- Pd6NiSn in P4/mmm: PET-OMat-S (machine-learned potential) lowest zone-center optical phonon frequency (negative if imaginary) 44.43 cm-1
- rhombohedral Co3Si2 in R-3m, keeping the Co3Ge2 lattice: PBEsol+DMFT computed bandgap energy 0.00 eV
- orthorhombic ordered Cs0.5Rb1.5MnSb2 in Amm2: r2SCAN formation energy -0.43 eV per atom
- monoclinic InSbSe4 in C2/m: r2SCAN+rVV10 (remark: doubtful: it includes the strain energy of another functional's geometry) formation energy -0.26 eV per atom
- trigonal AlSbSiS in P3m1: r2SCAN+D3(BJ) conduction-band effective mass 0.48 m_e
- monoclinic SnHg2Zn3Se6 in C2: r2SCAN formation energy -0.37 eV per atom
- Pb2AuO2I in R-3m: PBEsol m_h* (harmonic average over directions) 0.919 m_e, isotropic shear modulus μ (Hill approximation) 8.20 GPa, Young's modulus (Voigt–Reuss–Hill average) 23.42 GPa, second-order elastic constant C11 65.72 GPa, second-order elastic constant C12 43.39 GPa
- carbon dioxide phase I, at 4 gigapascals: HLE17 (remark: doubtful) conduction-band effective mass 5.90 m_e
- orthorhombic C3H20N4O10 in Fmm2, at 2 gigapascals: r2SCAN+D3(BJ) (remark: without LO-TO splitting) highest Γ-point phonon frequency 3535 cm-1
- triclinic C22H18O2 in P-1: DD-r2SCANH computed minimum vertical band gap 4.541 eV
- orthorhombic ordered ScHf3As0.5P1.5 in Amm2: PET-OMAD-S (machine-learned potential) lowest zone-center optical phonon frequency (negative if imaginary) 27.28 cm-1
- orthorhombic Mo3Pt5 in Pmm2: r2SCAN electronic DOS in a window of about ±0.2 eV centered on the Fermi energy 0.827 states/eV per atom
- orthorhombic CuHg2GaS4 in Fmm2: r2SCAN average volume per atom 22.1 Å^3/atom
- rhombohedral Y2Cr3Al in R-3m: r2SCAN (remark: doubtful: a missing or small moment may come from starting with too little spin, or none) electronic DOS in a window of about ±0.4 eV centered on the Fermi energy 1.285 states/eV per atom
- tetragonal ordered NiPdSb0.5As0.5 in P4mm: PBEsol average volume per atom 14.9 Å^3/atom
- trigonal InGa4AlN6 in P3: MVS strong optical absorption onset E_onset at 10 μm⁻¹ 4.078 eV, spectral reflectance at 589 nm 16.18 %, refractive index at a wavelength of 589 nm 2.346, extinction coefficient at 589 nm 0.000, refractive index at a wavelength of 193 nm 2.780, extinction coefficient at 193 nm 0.926
- KRhSe2 in R-3m, +2% uniaxial strain along [0001]: r2SCAN computed bandgap energy 1.03 eV
- cubic TiCo7 in Fm-3m: r2SCAN-L (remark: doubtful) electronic DOS in a window of about ±0.2 eV centered on the Fermi energy 0.968 states/eV per atom, DOS spin polarization near E_F -64.95 %, largest single-site spin moment (m_max) 1.912 μB
- Ti5Ir in C2/m: HSE06 average volume per atom 16.2 Å^3/atom
- monoclinic Mg4NiPtS8 in C2/m, uniaxial strain ∥ [100]: -1.6%: r2SCAN unit cell dimension a 12.47 angstrom, lattice parameter b 7.174 angstrom, lattice parameter c 7.304 angstrom, ρ_calc 3.739 g/cm3, ⟨d_NN⟩ 2.368 angstrom, minimum first-shell distance around S 2.294 angstrom
- tetragonal W2CrMo in P4/mmm: PBEsol formation energy 0.05 eV per atom
- tetragonal K2CdSiS4 in I-42m: PBEsol (remark: without LO-TO splitting) highest Γ-point phonon frequency 518 cm-1
- monoclinic Zr2TiWN4 in C2/m: r2SCAN electronic DOS in a window of about ±0.2 eV centered on the Fermi energy 0.273 states/eV per atom
- monoclinic lanthanum zirconate in C2/m, (001) in-plane biaxial strain of -1.5%: HSE06+BSE refractive index at λ = 589 nm from the Bethe–Salpeter equation 1.989
- trigonal SnPtS4 in P-3m1: rev-vdW-DF2 (remark: doubtful: the gap is so narrow that the bands may be inverted) m_h* (harmonic average over directions) 1.020 m_e
- cubic ordered PuAs0.75P0.25 in Pm-3m, (001) in-plane biaxial strain of +0.5%: PBEsol ρ_calc 10.84 g/cm3, ⟨d_NN⟩ 2.858 angstrom, minimum first-shell distance around As 2.858 angstrom, longest As bond length in the first coordination shell 2.874 angstrom, (001) out-of-plane strain -0.056 %
- CeAl in Cmcm: PBEsol average volume per atom 21.5 Å^3/atom
- hexagonal La3VSb5 in P6_3/mcm: PET-OMat-S (machine-learned potential) (remark: without LO-TO splitting) highest Γ-point phonon frequency 181 cm-1
- hexagonal Ti3Ir3Ge2Si in P-62m: PBEsol+DMFT largest long-lived d-shell local moment in the paramagnetic state 0.195 μB, largest instantaneous d-electron local moment 1.610 μB, mass enhancement m*/m 1.153
- cubic TiTa2Mo in F-43m: LAK electronic DOS in a window of about ±0.2 eV centered on the Fermi energy 1.475 states/eV per atom, mean Fermi speed 4.414 10⁵ m/s, structural energy difference relative to the Immm form 90.16 meV per atom
- tetragonal Ti4CrFe3 in P4/mmm: PET-OMat-S (machine-learned potential) (remark: without LO-TO splitting) highest Γ-point phonon frequency 364 cm-1
- orthorhombic MnCo5Zn6 in Cmmm: optPBE-vdW net magnetic moment μ 0.46 μ_B/atom